Formula; Space group; Functional; Remark; E_rel (reference: P-3m1 ordering, 0% unlike pairs) [meV/atom]
TiTaAlC; P63mc; DFT-r2SCAN; doubtful: it includes the strain energy of another functional's geometry; -33.52